Simulation summary

non-crystalline InGaZnO4, O atom (bonded to 2 In and 1 Ga; 3.54 Å from the defect) at an O vacancy holding two H (charge 0; as one H on metal and a hydroxyl; the missing O was bonded to 3 In; nearest metals In at 2.0 Å, In at 2.1 Å, In at 2.3 Å, Zn at 3.0 Å and Zn at 3.2 Å) by DFT (r2SCAN) (remark: such values missed their lab check; a learned potential made the glass; it may ionize in a larger cell; includes a lasting rearrangement of the glass) → ¹⁷O quadrupolar coupling constant C_Q 4.96 MHz, EFG tensor asymmetry 0.34